gaseous ZnH(OH), name: hydrido(hydroxo)zinc | ωB97M-V//ωB97X-D3(BJ) (remark: not checked against measurements; the ion is at best metastable) | electron affinity (adiabatic) -0.20 eV | vertical photodetachment energy of the anion 0.50 eV
bare Cu(110) following oxygen adsorption, 16.7 × 10¹⁴ cm⁻² O added, 0.72 nm² cell | rev-vdW-DF2//r²SCAN+rVV10 (remark: a rebuilt layer, which a real surface needn't reach; r2SCAN+rVV10 missed its lab check on level shifts; r2SCAN+rVV10's magnetism here may be an artefact) | electronic work function 5.43 eV | work function change relative to the unmodified surface 0.70 eV
Si-I, N at an interstitial site neighboring C at an interstitial site, charge 0, spin 1/2, about Cs symmetry, nucleus: Si with 4 Si at 2.32 to 2.36 Å, 3.36 Å from the atom with the most spin, mean of 2 alike | r²SCAN on HSE06 geometries (remark: the isotropic part lacks core polarization) | isotropic part of the ²⁹Si hyperfine tensor -55.9 MHz | ²⁹Si anisotropic HFCC A_aniso (A∥ = A_iso + 2A_aniso) -5.08 MHz
atomic Cl adsorbed on bare θ-TaN(0001), ending in Ta, coverage 1.12 per nm² | rev-vdW-DF2 (remark: the same calculation in r2SCAN+rVV10 missed its lab check; the surface is metastable, as it has a lower form) | energy of adsorption, negative when adsorption is favorable -5.08 eV | adsorption energy per half Cl2 molecule consumed, free Cl2 as reference -3.66 eV
gas-phase F-loss channel [CH2FCN]⁺ → [CH2CN]⁺ + F, parent molecule: fluoroacetonitrile | ωB97M-V//ωB97X-D3(BJ) (remark: not checked against measurements) | D(0 K) 2.10 eV
HfO2(-111) (monoclinic, clean surface), one impact of a neutral 35 eV Ar atom, incident along the normal, on a line that passes 0.80 Å from O 1.2 Å below the top and 1.59 Å from Hf 1.2 Å below the top, slab at 0 K, depths below the host's highest atom, negative above it | r²SCAN molecular dynamics (remark: one trajectory, not a mean) | total kinetic energy of the slab atoms after 1 fs 0.00 eV | total kinetic energy of the slab atoms after 6 fs 0.00 eV | total kinetic energy of the slab atoms after 11 fs 0.00 eV | total kinetic energy of the slab atoms after 16 fs 0.02 eV | total kinetic energy of the slab atoms after 21.3 fs 0.68 eV | total kinetic energy of the slab atoms after 29.2 fs 9.52 eV
a-Al2O3 (7.2 OH/nm²), reaction O-H* + HfCpCl3 → O-HfCl3* + CpH (HfCpCl3 = trichloro(cyclopentadienyl)hafnium), 1.11 nm² cell, gas at 10 Pa | transition-state theory on r²SCAN+rVV10 (remark: this method missed its lab check on sticking probabilities; a higher saddle may lie on the way; includes a surface proton's move; one patch of a glass that a learned potential made; other bonds change too; the slab has a lower form; with estimated vibrations) | log10(r_net / s⁻¹) per site at 150 °C, competing reactions neglected -0.1 | log10(r_net / s⁻¹) per site at 250 °C, competing reactions neglected 2.1 | log10(r_net / s⁻¹) per site at 350 °C, competing reactions neglected 2.8 | log10(r_net / s⁻¹) per site at 450 °C, competing reactions neglected 2.0
anatase-phase TiO2 with 2 Ca substituted for Ti and 2 O atoms removed in a cell of 8 formula units, lowest arrangement found, stress-free, space group P-1, the ideal anatase cell's axes a ≤ b, single domain at 0 K and fixed strain | DFT (PBEsol) (remark: the same calculation in r2SCAN+rVV10 missed its lab check; the anatase cell is probably only metastable; the anatase cell is partly reconstructed) | large-signal εr (E ∥ c, ±1 MV/cm) 16.5 | ΔPc at 1 MV/cm 1.37 μC/cm2 | energy stored per unit volume in a 1 MV/cm field parallel to c 0.69 J/cm³
amorphous 2:3:1 indium-gallium-zinc oxide, Zn atom (bonded to 4 O; 3.48 Å from the defect) at an O vacancy holding one H (charge +1; as H on metal; the missing O was bonded to 1 In and 2 Ga; nearest metals Ga at 2.0 Å, In at 2.0 Å, Ga at 2.4 Å, Ga at 3.5 Å and Zn at 3.5 Å) | r2SCAN meta-GGA (remark: not checked against measurements; a learned potential made the glass; without the cell's charged background, about 0.2 eV higher per unit of positive charge; with the core hole its sign may differ) | initial-state Zn 1s binding energy relative to the average for zinc in the defect-free film -0.26 eV | initial-state Zn 1s core-level binding energy shift relative to the same atom in the defect-free structure 0.04 eV
dissociation of adsorbed SiCl3CH3 into adsorbed CH3 and SiCl3 on the Si-terminated CoSi2(111) surface | optB88-vdW//rev-vdW-DF2 (remark: not checked against measurements) | ΔE_rxn (species adsorbed separately) -0.47 eV
amorphous indium zinc oxide with an atomic In:Zn ratio of 1:1, O atom (neighbours Zn at 2.04 Å (which has 4 O), In at 2.21 Å (5 O), In at 2.26 Å (5 O), In at 2.34 Å (6 O); 3.02 Å from the defect) at an O vacancy (charge +1; the missing O was bonded to 2 In and 3 Zn; nearest metals Zn at 1.9 Å, In at 2.2 Å, Zn at 2.4 Å, Zn at 2.6 Å and In at 2.6 Å) | HSE06 on r²SCAN geometries (remark: not checked against measurements; a learned potential made the glass; it may ionize in a larger cell; this form is never the stable one in HSE06) | ¹⁷O isotropic hfcc -51.1 MHz | principal ¹⁷O HFCC (smallest in magnitude) -42.2 MHz | ¹⁷O hyperfine coupling Ayy (intermediate-magnitude principal value) -42.3 MHz | ¹⁷O HFC tensor principal value of greatest magnitude -68.6 MHz
α-cristobalite SiO2(101) slab terminated by 4.9 single Si–OH groups per nm² of surface, etch step (*O)2Si(OH)2 + H2O(g) → (*O)Si(OH)3 + *OH (H2O breaking the Si-O back bond; once the site has reacted with 1 H2O), 1.63 nm² cell | HSE06-D3(BJ)//r²SCAN+rVV10 (remark: r2SCAN+rVV10 missed its lab check on barriers; a higher saddle may lie on the way) | activation energy from the adsorbed state 1.49 eV | ETS (relative to separated reactants) 0.76 eV | reverse barrier 0.90 eV